At the SCAN+rVV10 level, PbSnMgTe3 (#44) shows an energy of formation of -0.48 eV per atom.